Computed values

1. Zn₄InGaO₇ (zinc indium gallium oxide) [P6₃/mmc], Zn diffusion via vacancies, ion charge: 2, path: the easiest: HSE06 on a learned potential's paths migration barrier 1.24 eV
2. SrV3O7 [Pnma], (100) surface, ending in 2 O over O, from the bulk band edges: r2SCAN+U electron affinity 3.0 eV
3. BaSi₇N₁₀ [Pc], H interstitial defect: HSE transition level above valence band (+1/-1) 3.11 eV, transition level below conduction band (+1/-1) 2.16 eV
4. monoclinic hafnium oxide [P2₁/c], Lu-S pair (Lu_Hf–S_O): r²SCAN (remark: Lu_Hf–S_O(+7) may not be converged; S_O(+8) may not be converged; a level of Lu_Hf–S_O may be missing) binding energy (positive if they attract) (Lu_Hf(-1) + S_O(+8) → Lu_Hf–S_O(+7)) 1.84 eV
5. witherite (barium carbonate), Cu interstitial defect: r2SCAN with HSE06 band edges unpaired electrons (charge +2) 1, unpaired electrons (charge +1) 0.00, unpaired electrons (charge -1) 0.00
6. BiSb₃Te₆ [R3m], neutral Te monovacancy, lattice site 3a (0 0 0.41), μ_Te at the Te-rich limit: r2SCAN+rVV10 formation energy 1.6 eV
7. 2H-molybdenum diselenide [P6₃/mmc], Mo monovacancy: r2SCAN+rVV10 with HSE06 band edges (remark: The perfect crystal gains by a distortion that a defect or a carrier set off in another calculation, so it is probably unstable at 0 K, and these numbers are for the undistorted form) emission width at 300 K (electron capture at charge 0) 0.17 eV
8. sulvanite copper niobium sulfide [P-43m], W substitutional on Nb: r2SCAN with HSE06 band edges zero phonon line (hole capture at charge 0) 1.83 eV, relaxation energy (hole capture at charge 0) 0.06 eV, emission peak if radiative (hole capture at charge 0) 1.77 eV, emission width at 300 K (hole capture at charge 0) 0.13 eV
9. GaMg₂SbN₄ [Pmn2₁], Ga monovacancy: r2SCAN with HSE06 band edges (remark: further charges may be stable) transition level above valence band (+1/-1) 1.87 eV, transition level below conduction band (+1/-1) 0.77 eV
10. K₂HgO₂ (potassium mercury oxide) [I4/mmm], (110) face, K₂HgO₂ termination above K₂HgO₂: r²SCAN tensile surface stress averaged over directions 0.5 N/m
11. α-quartz germanium dioxide [P3₁21], interstitial Ti diffusion, q = +2: HSE (remark: At the highest saddle the closed shell isn't the lowest electronic state) migration barrier (in all three dimensions) 2.20 eV
12. ZnCd₂Se₂S [Cmc2₁], Zn monovacancy: r2SCAN+rVV10 with HSE06 band edges (remark: further charges may be stable) zero phonon line (electron capture at charge -1) 1.05 eV, relaxation energy (electron capture at charge -1) 0.42 eV, mean phonon energy (electron capture at charge -1) 15 meV, lower bound on the Huang Rhys factor (electron capture at charge -1) 27.9, classical barrier to nonradiative capture (electron capture at charge -1) 0.23 eV, emission peak if radiative (electron capture at charge -1) 0.63 eV